First-principles data

Zn$_4$AgRh$_3$ (space group Im-3m)
functional: r²SCAN
enthalpy of formation: -0.40 eV per atom